DFT results

bare TiN(100), reaction [C6H6N]* + WCl5 → Cl* + [C6H6N]WCl4 at a full inhibitor layer of aniline (bound by aniline → C6H6N* + ½ H2; 4.5 per nm²), 1.78 nm² cell, gas at 10 Pa | transition-state theory on optB88-vdW//r2SCAN+rVV10 (remark: not checked against measurements; from a constrained structure, not a true saddle; the top may be a constrained point on the way into the layer; with estimated vibrations) | log10 of the reactive sticking probability at 400 °C: -15.3